Calculated properties

1. rhombohedral Ag₂TeCl₆ [R3], 33% unlike-species pairs, R3 ordering: HSE12s (remark: doubtful: it includes the strain energy of another functional's geometry) energy relative to the R-3 ordering with 67% unlike pairs 38.38 meV per atom
2. rhombohedral Ag₂TeBr₆ [R-3], 33% unlike-species pairs, R-3 ordering: SevenNet-l3i5 (machine-learned potential) (remark: doubtful: it includes the strain energy of another functional's geometry) energy relative to the R-3 ordering with 67% unlike pairs 153.7 meV per atom
3. rhombohedral TiAl₂BaO₆ [R3], 33% unlike-species pairs, R3 ordering: r²SCAN energy relative to the R-3 ordering with 67% unlike pairs 66.04 meV per atom
4. rhombohedral Ga₂BaGeO₆ [R-3], 33% unlike-species pairs, R-3 ordering: WC (remark: doubtful: it includes the strain energy of another functional's geometry) energy relative to the R-3 ordering with 67% unlike pairs 82.75 meV per atom